{"formula": "α-cristobalite SiO2(101) with 4.9 single silanols per nm²", "case": "gain peak (mostly the O-H stretch of weakly hydrogen-bonded OH bonded to Si; the lower in wavenumber of 2 such) in the infrared difference spectrum (after less before, reacting groups only, field normal to the surface, 20 cm-1 line width) of the step O-H* + RuCpEt(CO)2 → O-Ru(C5H5)(CO)2* + C2H6, 1.6 nm² cell", "xc": "r²SCAN+rVV10", "remark": "such values missed their lab check in r2SCAN+rVV10; the product may have lower forms", "harmonic wavenumber [cm-1]": 3748}